{"compound": "CeCO", "space_group": "C2/m", "method": "optPBE-vdW", "volume [Å3/atom]": 15.3}
{"compound": "ZnHg4S5", "space_group": "P3m1", "method": "PET-OMAD-S (machine-learned potential)", "compression modulus [GPa]": 59}
{"compound": "Cd3HgS4", "space_group": "Amm2", "system": "-1.5% biaxial strain in the (010) plane", "method": "r²SCAN", "electron effective mass m* [mₑ]": 0.14}
{"compound": "Pb4MgSeTe4", "space_group": "I4/mmm", "method": "SCAN+rVV10", "enthalpy of formation [eV per atom]": -0.49}
{"compound": "Al5N3PAs", "space_group": "C222", "method": "M06-SX", "calculated band-gap energy [eV]": 1.02}
{"compound": "TaAlGe", "space_group": "I4mm", "method": "HSE", "lowest ω_opt(Γ) (< 0 if imaginary) [cm⁻¹]": 159.2}
{"compound": "Pd2Al", "space_group": "Pnma", "method": "r²SCAN", "mean density of states in a window of roughly ±0.4 eV centred on EF [states/eV per atom]": 0.362}
{"compound": "BeMnS2", "space_group": "I-42d", "system": "at 4.5 GPa", "method": "WC", "harmonic average of the effective mass of holes over crystal directions [mₑ]": 1.207, "maximum local spin moment [Bohr magnetons]": 3.707}